{"formula": "α-cristobalite SiO₂(101) with a single-silanol density of 4.9 nm⁻²", "case": "band of the Hf-O stretch of OH bonded to Hf (one mode per cell) at the reacting site after the step O-Hf(C5H5)(NMe2)(OH)* + H2O → O-Hf(C5H5)(OH)2* + HNMe2 (earlier: HfCp(NMe2)3 binds at O-H and loses NMe2 as HNMe2, then H2O replaces the grafted group's NMe2 with OH, releasing HNMe2), A_cell = 1.6 nm²", "xc": "r²SCAN+rVV10", "remark": "such values missed their lab check in r2SCAN+rVV10; the product may have lower forms; less sure, as it couples to atoms that were held", "harmonic frequency [cm⁻¹]": 595, "vibrational wavenumber in the harmonic approximation with hydrogen exchanged for deuterium [cm⁻¹]": 603}
{"formula": "a-HfO₂ terminated by OH at an areal density of 6.7 nm⁻²", "case": "band of the skeletal bend at Hf bonded to six O (mixed with the skeletal bend at Hf bonded to Cl and six O; antisymmetric Hf-O stretch of OH bonded to two Hf; one mode per cell) at the reacting site after the step O-H* + O-HfCl3* → (O)2HfCl2* + HCl (earlier: HfCl4 binds at O-H and loses Cl as HCl), A_cell = 1.2 nm²", "xc": "r²SCAN+rVV10", "remark": "such values missed their lab check in r2SCAN+rVV10; one small patch, and a learned potential made the glass; the product may have lower forms; less sure, as it couples to atoms that were held", "harmonic frequency [cm⁻¹]": 396, "vibrational wavenumber in the harmonic approximation with hydrogen exchanged for deuterium [cm⁻¹]": 386}
{"formula": "amorphous InGaZnO4 with 6.9 OH per nm²", "case": "band of the torsion of OH bonded to Ga (one mode per cell) at the reacting site before the step O-H* + HfCl4 → O-HfCl3* + HCl, 1.2 nm² cell", "xc": "r²SCAN+rVV10", "remark": "such values missed their lab check in r2SCAN+rVV10; one small patch, and a learned potential made the glass", "harmonic frequency [cm⁻¹]": 522, "vibrational wavenumber in the harmonic approximation with hydrogen exchanged for deuterium [cm⁻¹]": 381}
{"formula": "Ru(0001), with a quarter layer of O in hcp hollows (2×2)", "case": "band of the bend of CH bonded to two C and Ru (mixed with the C-C stretch of CH bonded to two C and Ru; the 5th highest in wavenumber of 7 such; 2 modes per cell) at the reacting site after the step RuCp2 → Ru(C5H5)* + C5H5*, A_cell = 1.0 nm²", "xc": "DFT-PBEsol", "remark": "such values missed their lab check in r2SCAN+rVV10; the product may have lower forms", "mean harmonic wavenumber weighted by IR intensity [cm⁻¹]": 930}